Simulation summary

compound & symmetry & method & result \\
\hline
D019 YMg3 & P63/mmc & DFT-LDA & density of electronic states g(E) within roughly 0.2 eV on either side of the Fermi level 0.856 states/eV per atom \\
HfTi2C2N & P3m1 & HSE & density of electronic states g(E) within roughly 0.2 eV on either side of the Fermi level 0.161 states/eV per atom \\
SrRuCuSi2 & I-4m2 & GGA-PBEsol & density of electronic states g(E) within roughly 0.2 eV on either side of the Fermi level 0.599 states/eV per atom; directionally averaged bare plasma frequency 4.201 eV; Drude plasma frequency for light polarized in the basal plane 4.505 eV; unscreened plasma frequency along c 3.513 eV; ρ × λ (directional average) 12.83 10⁻¹⁶ Ω m²; basal-plane ρλ 10.97 10⁻¹⁶ Ω m² \\
VNiSi & C2/m & DFT-LDA & density of electronic states g(E) within roughly 0.2 eV on either side of the Fermi level 0.753 states/eV per atom \\